Calculated properties

At the rMS-RPBEl level, Mg₂SiO₄ (magnesium orthosilicate) (P3̄m1, no. 164) (biaxial ε∥ = -2.4%, (0001) plane) shows an electron band mass of 0.41 m₀.